Simulation summary

Formula & Case & Method & Remark & Shortest adsorbate-surface Mo-Mo bond length [Å] & Nearest-neighbour Cl_ads–Mo_surf distance [Å] & r$_{max}$(Mo–Cl), adsorbate-internal bonds [Å] \\
\hline
MoCl$_5$ on the (110) surface of molybdenum precovered with 7.1 CH$_3$ species per nm² & periodic surface cell of 1.12 square nanometres & rev-vdW-DF2 & the layer rearranges into a higher form than its reference, and a lower one may exist & 2.54 & 2.53 & 2.46 \\